crystal & system & method & remark & result \\
\hline
non-crystalline In-Zn oxide of metal composition In:Zn = 1:2 & O atom (bonded to 4 Zn at 1.90 to 2.00 Å), defect-free, quenched sample 1 & LAK on r2SCAN geometries & such values missed their lab check; a learned potential made the glass & C_Q(¹⁷O) -1.66 MHz \\
a-InGaZnO (In:Ga:Zn = 1:3:2) & O atom (bonded to 2 Ga and 1 Zn at 1.83 to 1.96 Å) (the higher in coupling of 2 such), defect-free, quenched sample 7 & r2SCAN with semicore states & such values missed their lab check; a learned potential made the glass & C_Q(¹⁷O) 5.12 MHz \\
a-InGaZnO$_4$ (cooling rate 3 K/ps) & O atom (bonded to 1 In and 2 Ga; to 2 In and 2 Ga without the defect; 1.80 Å from the defect) at interstitial H (charge -1; as a hydroxyl; nearest metals Ga at 2.4 Å, Ga at 2.4 Å, In at 2.6 Å, In at 2.7 Å and In at 2.9 Å) & LAK on r2SCAN geometries & such values missed their lab check; a learned potential made the glass; metals trap two of the electrons, and in HSE06 such forms are almost never as stable as charge +1 & C_Q(¹⁷O) 2.99 MHz \\
amorphous In-Ga-Zn oxide (In:Ga:Zn = 2:1:2) & O atom (bonded to 1 In, 1 Ga and 1 Zn; 1.81 Å from the defect) at interstitial H (charge -1; as a hydroxyl; nearest metals Zn at 2.4 Å, Zn at 2.4 Å, Zn at 2.6 Å, In at 2.9 Å and In at 3.0 Å) & r²SCAN & such values missed their lab check; a learned potential made the glass; it may ionize in a larger cell; metals trap two of the electrons, and in HSE06 such forms are almost never as stable as charge +1; includes a lasting rearrangement of the glass & C_Q(¹⁷O) 4.17 MHz; asymmetry parameter η of the electric field gradient tensor 0.17 \\
amorphous In-Ga-Zn oxide (In:Ga:Zn = 1:4:1) & O atom (bonded to 1 Ga and 3 Zn; 3.51 Å from the defect) at an O vacancy holding one H (charge -1; as H on metal; the missing O was bonded to 3 Ga; nearest metals Ga at 1.8 Å, Ga at 2.0 Å, Ga at 2.3 Å, In at 2.8 Å and Ga at 2.9 Å) & r²SCAN & such values missed their lab check; a learned potential made the glass; metals trap two of the electrons, and in HSE06 such forms are almost never as stable as charge +1; includes a lasting rearrangement of the glass & C_Q(¹⁷O) 3.49 MHz; asymmetry parameter η of the electric field gradient tensor 0.86 \\
amorphous In-Ga-Zn oxide (In:Ga:Zn = 1:2:1) & O atom (bonded to 2 In and 1 Ga; to 1 In, 1 Ga and 1 Zn without the defect; 2.55 Å from the defect) at interstitial H (charge -1; as H on metal; nearest metals Zn at 1.6 Å, Ga at 1.8 Å, In at 3.1 Å, Ga at 3.2 Å and Ga at 3.2 Å) & HSE06 on r2SCAN geometries & such values missed their lab check; a learned potential made the glass; usually not the lowest form at this charge & C_Q(¹⁷O) 6.08 MHz \\
amorphous In-Ga-Zn oxide (In:Ga:Zn = 2:2:1) & O atom (bonded to 2 In and 1 Ga at 1.81 to 2.09 Å), defect-free, quenched sample 2 & LAK on r2SCAN geometries & such values missed their lab check; a learned potential made the glass & C_Q(¹⁷O) 4.83 MHz \\
Ga$_2$O$_3$ with an amorphous structure & O atom (bonded to 3 Ga; 2.54 Å from the defect) at an O vacancy (charge +2; the missing O was bonded to 3 Ga; nearest metals Ga at 1.7 Å, Ga at 2.0 Å, Ga at 2.0 Å, Ga at 3.0 Å and Ga at 3.5 Å) & r²SCAN & such values missed their lab check; a learned potential made the glass; includes a lasting rearrangement of the glass & C_Q(¹⁷O) 6.22 MHz; asymmetry parameter η of the electric field gradient tensor 0.35 \\
a-InGaZnO (In:Ga:Zn = 4:2:3) & O atom (bonded to 1 In and 2 Zn; to 1 In and 3 Zn without the defect; 3.32 Å from the defect) at an O vacancy (charge +2; the missing O was bonded to 1 In, 1 Ga and 1 Zn; nearest metals Zn at 2.0 Å, Ga at 2.5 Å, In at 2.5 Å, Zn at 3.2 Å and Ga at 3.6 Å) & HSE06 on r2SCAN geometries & such values missed their lab check; a learned potential made the glass; the sign means little, as η is near 1 & C_Q(¹⁷O) 3.82 MHz \\
non-crystalline In-Zn oxide of metal composition In:Zn = 2:1 & O atom (bonded to 2 In and 1 Zn; to 2 In and 2 Zn without the defect; 2.41 Å from the defect) at an O vacancy (charge +2; the missing O was bonded to 3 In and 1 Zn; nearest metals In at 2.1 Å, In at 2.2 Å, Zn at 2.3 Å, In at 2.7 Å and Zn at 3.2 Å) & LAK on r2SCAN geometries & such values missed their lab check; a learned potential made the glass; includes a lasting rearrangement of the glass & C_Q(¹⁷O) 5.89 MHz \\
a-InGaZnO (In:Ga:Zn = 1:1:4) & O atom (bonded to 1 In and 3 Zn; 3.70 Å from the defect) at an O vacancy (charge +2; the missing O was bonded to 1 In and 3 Zn; nearest metals In at 1.6 Å, Zn at 2.5 Å, Zn at 2.5 Å, Zn at 2.7 Å and Ga at 3.0 Å) & LAK on r2SCAN geometries & such values missed their lab check; a learned potential made the glass; the sign means little, as η is near 1 & C_Q(¹⁷O) 1.26 MHz \\
a-InGaZnO (In:Ga:Zn = 3:1:2) & O atom (bonded to 2 In and 2 Zn at 1.88 to 2.22 Å), defect-free, quenched sample 2 & r²SCAN & such values missed their lab check; a learned potential made the glass & C_Q(¹⁷O) -3.25 MHz; asymmetry parameter η of the electric field gradient tensor 0.83 \\
a-InGaZnO (In:Ga:Zn = 2:1:1) & O atom (bonded to 1 In, 1 Ga and 1 Zn; to 2 In, 1 Ga and 1 Zn without the defect; 2.84 Å from the defect) at an O vacancy (charge 0; the missing O was bonded to 3 In and 1 Zn; nearest metals Zn at 1.7 Å, In at 1.8 Å, In at 2.2 Å, In at 2.6 Å and Zn at 3.5 Å) & r²SCAN & such values missed their lab check; a learned potential made the glass & C_Q(¹⁷O) 4.66 MHz; asymmetry parameter η of the electric field gradient tensor 0.53 \\
a-InGaZnO (In:Ga:Zn = 3:1:1) & O atom (bonded to 3 In and 1 Ga; 3.72 Å from the defect) at an O vacancy holding two H (charge +2; as one H on metal and a hydroxyl; the missing O was bonded to 2 In and 2 Zn; nearest metals In at 2.0 Å, Zn at 2.2 Å, In at 2.4 Å, Zn at 2.7 Å and Zn at 3.1 Å) & r²SCAN & such values missed their lab check; a learned potential made the glass & C_Q(¹⁷O) -1.60 MHz; asymmetry parameter η of the electric field gradient tensor 0.80 \\
a-InGaZnO (In:Ga:Zn = 1:1:2) & O atom (bonded to 2 In and 1 Ga; 2.84 Å from the defect) at an O vacancy holding one H (charge +1; as H on metal; the missing O was bonded to 3 In and 1 Zn; nearest metals Zn at 1.9 Å, In at 2.2 Å, In at 2.3 Å, In at 2.7 Å and Zn at 3.6 Å) & HSE06 on r2SCAN geometries & such values missed their lab check; a learned potential made the glass; includes a lasting rearrangement of the glass & C_Q(¹⁷O) 5.58 MHz \\
amorphous In-Ga-Zn oxide (In:Ga:Zn = 5:1:3) & O atom (of a hydroxyl; neighbours In at 2.25 Å (which has 6 O), In at 2.33 Å (5 O), In at 2.42 Å (6 O); H at 0.988 Å; 0.99 Å from the defect) at interstitial H (charge -1; as a hydroxyl; nearest metals Zn at 2.6 Å, In at 2.8 Å, In at 2.9 Å, In at 3.1 Å and In at 3.1 Å) & r²SCAN & such values missed their lab check; a learned potential made the glass; metals trap two of the electrons, and in HSE06 such forms are almost never as stable as charge +1; includes a lasting rearrangement of the glass & C_Q(¹⁷O) -4.83 MHz; asymmetry parameter η of the electric field gradient tensor 0.75 \\
non-crystalline Ga-Zn oxide of metal composition Ga:Zn = 1:5 & O atom (bonded to 4 Zn; 3.32 Å from the defect) at an O vacancy (charge +2; the missing O was bonded to 4 Zn; nearest metals Zn at 2.3 Å, Zn at 2.7 Å, Zn at 2.8 Å, Zn at 3.4 Å and Zn at 3.7 Å) & LAK on r2SCAN geometries & such values missed their lab check; a learned potential made the glass & C_Q(¹⁷O) 2.21 MHz \\
non-crystalline Ga-Zn oxide of metal composition Ga:Zn = 2:1 & O atom (bonded to 2 Ga and 1 Zn; 3.60 Å from the defect) at an O vacancy holding one H (charge -1; as H on metal; the missing O was bonded to 2 Ga and 1 Zn; nearest metals Ga at 1.4 Å, Zn at 1.5 Å, Ga at 2.1 Å, Zn at 3.1 Å and Ga at 3.3 Å) & HSE06 on r2SCAN geometries & such values missed their lab check; a learned potential made the glass; metals trap two of the electrons, and in HSE06 such forms are almost never as stable as charge +1; the sign means little, as η is near 1 & C_Q(¹⁷O) -5.57 MHz \\
a-InGaZnO (In:Ga:Zn = 10:1:1) & O atom (bonded to 4 In at 2.16 to 2.32 Å), defect-free, quenched sample 2 & r2SCAN with semicore states & such values missed their lab check; a learned potential made the glass & C_Q(¹⁷O) 2.59 MHz \\
a-InGaZnO (In:Ga:Zn = 1:3:6) & O atom (bonded to 1 In, 1 Ga and 2 Zn at 1.86 to 2.44 Å), defect-free, quenched sample 3 & HSE06 on r2SCAN geometries & such values missed their lab check; a learned potential made the glass & C_Q(¹⁷O) -2.20 MHz \\